Simulation summary

Calculations on single Au atom on freestanding 1T-PtSe2 monolayer with two Se vacancies at nearest sites on opposite faces (at its adsorption site) with r2SCAN+rVV10 yield a Bader charge of Au of -0.02 e, a Hirshfeld moment of Au of 0.05 μB, a net spin moment of 1 μB and a shortest Au-Pt distance of 2.60 Å. With DD-r2SCAN, we obtain for Ge-site Ni in rutile germanium(IV) oxide in P4_2/mnm, tetragonal (minimum-energy configuration at every charge state) (remark: the supercell may bias an open shell's anisotropy; not checked against measurements) a slope of the formation energy with tensile biaxial strain in the (001) plane (charge -2, Fermi level at the valence band top) of -142 meV/% and a slope of the formation energy with tensile strain under uniaxial stress along [100] (charge -2, Fermi level at the valence band top) of -37 meV/%. Calculations on the gas-phase reaction InMe2(NHEt) → InMe2 + NHEt with a collision-limit estimate on PBE0-D3(BJ) (remark: not checked against measurements) yield a log10 of an upper bound on the high-pressure rate constant in s⁻¹ (200 °C) of -11.3, a log10 of an upper bound on the high-pressure rate constant in s⁻¹ (300 °C) of -5.9 and a log10 of an upper bound on the high-pressure rate constant in s⁻¹ (400 °C) of -2.2. Calculations on the reaction TaFCl(g) + e⁻ → TaF(g) + Cl⁻(g) with ωB97M-V//ωB97X-D3(BJ) (remark: not checked against measurements; a ground state's spin is unsure) yield a thermochemical threshold energy at 0 K of 1.23 eV. With B2GP-PLYP-D3(BJ)//ωB97X-D3(BJ), we obtain for gaseous Mo(PMe3)2⁺ (sextet, cation of: bis(trimethylphosphine)molybdenum) an electronic energy of the quartet relative to the sextet of 0.66 eV. With scalar-relativistic Hartree-Fock, we obtain for an isolated neutral Li–Be atom pair (lowest-energy electronic solution found, vs. two non-interacting atoms) (remark: not checked against measurements) an interaction energy (0.05 Å apart) of 2668.5 eV, an interaction energy (0.07 Å apart) of 1735.0 eV, an interaction energy (0.1 Å apart) of 1071.0 eV, an interaction energy (0.125 Å apart) of 781.1 eV, an interaction energy (0.15 Å apart) of 598.1 eV and an interaction energy (0.2 Å apart) of 384.3 eV. With r2SCAN on r2SCAN+rVV10 geometries, we obtain for a Mo atom (in Cl3MoO; bonded to O and 3 Cl, and to 2 Cu of the surface) of the adsorbed product of the step MoOCl4 → MoOCl3* + Cl* on clean Cu(111) (θ = 1.14 nm⁻²) (remark: may be in another magnetic state; the product may have lower forms) a Bader charge of Mo (ground state) of 1.72 e, a Bader charge of Mo (with the core hole, counting its charge) of 1.34 e and an adsorbate's gain of Bader electrons with the core hole (which overstates the charge transfer) of 1.13. Calculations on an ordered alloy with Sc substituting for 1 of 4 Al atoms in AlN (aluminium nitride) in P6_3mc, hexagonal (B4 parent lattice, cell formula Al3ScN4, cell symmetry P3m1, total charge 0, complete (0001) planes of Sc, [0001] tensile test under uniaxial stress conditions) with HSE06 on r2SCAN geometries (remark: not checked against measurements; earlier instabilities weren't tested) yield an ideal tensile strength (estimated at r2SCAN's peak strain) of 35.6 GPa. With HSE06 on r2SCAN geometries, we obtain for 3C-SiC (F-43m) with Ga on 6.25% of the Si sites (3.0×10²¹ cm⁻³) (periodic array of neutral dopants, at the undoped r2SCAN lattice, no spin-orbit coupling) (remark: not checked against measurements) a band velocity relative to the undoped band's (corrected for the array's band folding, at the Fermi surface) of 1, a spectral weight kept by the unfolded band (at the Fermi surface) of 71 %, a share of the band on Ga (at the Fermi surface) of 7.9 % and a share of the band on the replaced atom before doping (at the Fermi surface) of 1.8 %. Calculations on F on O's site next to Ti on Hf's site in HfO2 in Pca21 (in its lowest form at each charge) with HSE (remark: not checked against measurements) yield a transition level above valence band (0/-1) of 4.89 eV, a pressure coefficient of the transition level's height above the valence band (0/-1) of 24 meV/GPa and a pressure coefficient of the transition level's depth below the conduction band (0/-1) of -15 meV/GPa. Calculations on an interstitial H atom in the subsurface layers of the Ni/Si-terminated NiSi(111) slab (axes b < a < c, 1.3 H atoms/nm², most stable site up to 2.15 Å deep) with RPBE on rescaled rev-vdW-DF2 geometries (remark: the same calculation in rev-vdW-DF2 missed its lab check on pure metals) yield an absorption energy (H taken from gaseous ½ H2, negative if exothermic) of 0.78 eV and an energy relative to H on the surface of 1.31 eV. With binary-encounter-Bethe (BEB) theory on Hartree-Fock orbitals with an ωB97M-V threshold, we obtain for gaseous PtO (name: platinum monoxide) (remark: not checked against measurements; Hartree-Fock's electronic state may differ from DFT's) a peak total electron-impact ionization cross section of 7.37 Å² and an electron energy at the peak of the ionization cross section of 81 eV. Calculations on O interstitial defect in a low-density amorphous InGaZnO4 network (5.24 g cm⁻³) (at a site where it rests at charge 0 as a peroxide ion, with O bonded to Zn at 2.11 Å, In at 2.21 Å, and O bonded to Ga at 1.90 Å, In at 2.25 Å, Fermi level at the conduction band minimum, against ½O2) with HSE (remark: a learned potential made the glass; not checked against measurements, and a related check on crystals missed; a single hole may be bound too weakly; one site in one model) yield a formation energy (charge -1) of 0.10 eV. With ωB97M-V//ωB97X-D3(BJ), we obtain for the gas-phase dissociative electron attachment e⁻ + PdCp(allyl) → Pd(allyl) + Cp⁻ (remark: not checked against measurements) a thermochemical threshold energy at 0 K of 1.26 eV. Calculations on a vacancy–H defect pair (V_N–H_i) in wurtzite gallium mononitride in P6_3mc, hexagonal (total spin moment of 1 μB in the +1 charge state and 0 μB in the 0 charge state) with HSE (remark: one charge is never the lowest (negative U)) yield a transition level above valence band (+1/0) of 2.06 eV and a transition level below conduction band (+1/0) of 1.15 eV. With r2SCAN+rVV10, we obtain for a free-standing (110) film of 4 cation layers cut from non-polar orthorhombic (Pbcn) ZrO2 (indexed on a 5.0 × 5.6 × 5.2 Å cell, with 2 H2O taken up on each face per 39 Å² cell) (remark: not checked against measurements; the Pbcn crystal isn't quite a minimum; it may have no barrier to the lower form; only metastable) a mean bond length of O bound to 3 cations (at the surface) of 2.12 Å, a mean Bader charge of O bound to 3 cations (at the surface) of -1.33 e, a mean bond length of O bound to 4 cations (at the surface) of 2.23 Å, a mean Bader charge of O bound to 4 cations (at the surface) of -1.35 e, a mean bond length of OH bound to 1 cation (at the surface) of 1.99 Å and a mean Bader charge of OH bound to 1 cation (at the surface) of -0.67 e.